First-principles data

r2SCAN predicts that (10-10) cleavage through a layer of interstitial C in TaN (space group No. 187) (WC-type, 1/4 C per primitive surface cell (2.95 per nm²), neutral, cleavage plane between layers spaced 1.70 Å, one side N-terminated, the other Ta-terminated) (remark: r2SCAN probably overstates the clean faces' magnetism) has a rigid separation energy (at a rigid opening of 0.25 Å) of 0.813 J/m², a rigid separation energy (at a rigid opening of 0.41 Å) of 1.718 J/m², a rigid separation energy (at a rigid opening of 0.45 Å) of 1.952 J/m², a rigid separation energy (at a rigid opening of 0.65 Å) of 3.062 J/m², a rigid separation energy (at a rigid opening of 0.9 Å) of 4.127 J/m² and a rigid separation energy (at a rigid opening of 1.4 Å) of 4.915 J/m².
HSE06 gives O vacancy with added F near the amorphous ZrO2/amorphous Al2O3 interface (within non-crystalline Al2O3, 0.1 Å from interface no. 1) (remark: one site in one model) a net spin moment (charge state +2) of 1 μB, a length of the F atom's shortest bond, to Al (charge state +2) of 1.830 Å, an intrinsic atomic orbital (IAO) charge of the F atom (charge state +2) of -0.51 e and a largest Hirshfeld spin of one atom, on O (charge state +2) of 0.73 μB.
RPBE gives a Si dangling bond (backed by two Si and one O) near the interface of HfSiO4 on Si(001) (0.7 Å into the Si from interface 1, the upper (001) face of Si against HfSiO4, total charge 0, reaction: Si• + HF → Si-F + H) (remark: one path at one site in one model; the released atom ends up bonded, not free; not checked against measurements) a forward barrier of 0.80 eV, a reverse barrier of 1.50 eV and a reaction energy (final less initial state) of -0.70 eV.
DD-r2SCAN gives Al substituting for Zn next to a vacancy on the In sublattice in ZnGaInO4 (space group No. 10) (ordered-cation cell, In site, coordination number 6 (O), d_avg = 2.19 Å, M = 1 μB (q = -1), M = 0 μB (q = -2)) a transition level above valence band (-1/-2) of 1.97 eV and a transition level below conduction band (-1/-2) of 2.11 eV.
DD-PBE0 gives interstitial O in amorphous In-Zn oxide (In:Zn = 1:5) (mean over sites) (remark: a learned potential made the glass; not checked against measurements; it may sooner change its charge at most sites; a lower hop is often missed) a lowest single-hop barrier (charge -2, the spare oxide ion moves on) of 1.14 eV and a lowest single-hop barrier (charge 0, the O-O bond passes to another pair of O) of 1.41 eV.
r2SCAN+rVV10 gives a shorted capacitor of polar (Pca21) Hf0.5Zr0.5O2 (001) between W(110) electrodes (8 cation planes thick, ordered alloy, bcc W strained to fit the film, abrupt single-domain model, polarization counted from cubic fluorite, with Mo in place of all the outermost cations and 1 O added for each outermost cation at its top interface, polarized toward the top interface) (remark: the same calculation in HSE06 missed its lab check) an electron barrier (interface that the polarization points away from) of 1.58 eV, an electron barrier (interface that the polarization points toward) of 2.22 eV, a hole barrier (interface that the polarization points away from) of 3.04 eV and a hole barrier (interface that the polarization points toward) of 2.41 eV.
RPBE on r2SCAN geometries predicts that Sn diffusing by the vacancy mechanism in TaTiN2 (space group No. 141) (alloy with ordered site occupancy, diffusing atom at a N lattice site, forming a pair with a missing N atom) (remark: the same calculation in r2SCAN missed its lab check; diffusion in real samples may be far faster) has an activation energy of diffusion with equilibrium vacancies (against N2) of 2.98 eV.
r2SCAN predicts that an O atom (bonded to 2 In and 1 Ga; 3.68 Å from the defect) at interstitial H (charge +1; as a hydroxyl; nearest metals In at 2.4 Å, Ga at 2.4 Å, Ga at 2.5 Å, In at 2.6 Å and In at 3.8 Å) in amorphous In-Ga oxide (In:Ga = 1:1) (remark: not checked against measurements; a learned potential made the glass; without the cell's charged background, about 0.2 eV higher per unit of positive charge; with the core hole its sign may differ) has an initial-state O 1s binding-energy shift (relative to its element's mean in the defect-free film) of 0.23 eV and an initial-state O 1s binding-energy shift (relative to the same atom without the defect) of -0.02 eV.
rev-vdW-DF2//r2SCAN+rVV10 predicts that the removal of one surface atom as SiI(g) on originally adsorbate-free Si(100) with buckled dimer rows in p(2×2) order, with 6.8 I nm⁻² added by adsorption (periodic surface cell, 1.18 nm² in area) (remark: not checked against measurements; an upper bound) has a removal energy (at the easiest site found, with any ligands taken from the surface) of 5.06 eV.
HSE06 gives a Si vacancy with added H near the interface of amorphous SiO2 on amorphous InGaZnO4 (1.8 Å into the amorphous SiO2 from interface 1) (remark: one site in one model; includes a wider rearrangement of the stack; the passivant doesn't stay bonded at the defect; its depth differs with its charge; not checked against measurements) a binding energy (positive if bound) relative to interstitial H 4.1 Å into the amorphous SiO2 (Fermi level at the VBM of amorphous InGaZnO4) of 0.26 eV.
HSE06+D3(BJ)//r2SCAN+rVV10 predicts that a single W adatom on monolayer h-BN under 3% of biaxial tension (remark: the same calculation in r2SCAN+rVV10 missed its lab check on metal adatoms; D3's coefficients switch near this geometry; functionals disagree on its spin) has an adsorption energy from the free atom (negative if bound) of -0.430 eV.
HSE06 predicts that interstitial O near the interface of orthorhombic Hf0.5Zr0.5O2(100) on amorphous Al2O3 (2.4 Å into the amorphous Al2O3 from interface 1, bonded to 4 Al at charge 0, bonded to 3 Al at charge -2) (remark: one site in one model; a metastable level; not converged with the cell's size; this method missed its lab check) has a transition level above valence band of orthorhombic Hf0.5Zr0.5O2 (0/-1) of 2.75 eV, a transition level below conduction band of orthorhombic Hf0.5Zr0.5O2 (0/-1) of 2.82 eV, a transition level above valence band of amorphous Al2O3 (0/-1) of 2.33 eV, a transition level below conduction band of amorphous Al2O3 (0/-1) of 3.11 eV, a transition level above valence band of orthorhombic Hf0.5Zr0.5O2 (-1/-2) of 2.13 eV and a transition level below conduction band of orthorhombic Hf0.5Zr0.5O2 (-1/-2) of 3.44 eV.